Task: estimate the optB86b-vdW on r2SCAN geometries result for an iridium atom occupying a cobalt lattice site in cubic CoSi$_2$ in Fm-3m (element-rich limits at μ$_i$ = μ$_i$(pure element) or where a vacancy formation energy reaches zero, other compounds neglected) (remark: not checked against measurements).
Answer: solution energy of Ir under Co-rich conditions, relative to bulk Ir 0.21 eV and solution energy of Ir under Si-rich conditions, relative to bulk Ir -1.14 eV

Q: What does r2SCAN give for a molybdenum atom occupying an aluminum lattice site in tetragonal Al$_3$Nb in I4/mmm (most stable of the symmetry-inequivalent sites, chemical-potential limits from the pure elements or the onset of spontaneous vacancies, other compounds neglected) (remark: not checked against measurements)?
A: The solution energy of Mo under Nb-rich conditions, relative to bulk Mo is 1.45 eV and the solution energy of Mo under Al-rich conditions, relative to bulk Mo is 2.10 eV.

Q: What does r2SCAN+rVV10 on rescaled r2SCAN geometries give for B bound to the Ir vacancy in tetragonal IrO$_2$ in P4$_2$/mnm (B coordinated by 3 O, vacancy formation energy included, B from B$_2$H$_6$ releasing H$_2$, removed Ir referenced to elemental Ir) (remark: not checked against measurements)?
A: The dissolution energy neglecting zero-point vibrations is -1.42 eV and the zero-point-corrected dissolution energy (zero-point term from r²SCAN) is -1.71 eV.

Task: estimate the r2SCAN+rVV10 result for one NO molecule in non-crystalline As$_2$Se$_3$ (guest in the most stable position of one cell, its centre 2.76 Å from the nearest atom of the empty glass, nearest guest–host pair N–Se at 2.90 Å) (remark: not checked against measurements; a learned potential made the glass; the search can miss sites where the gas takes an electron or reacts).
Answer: E(host + dissolved gas) − E(host) − E(free gas) -0.35 eV and ZPE correction to E$_{sol}$ 0.03 eV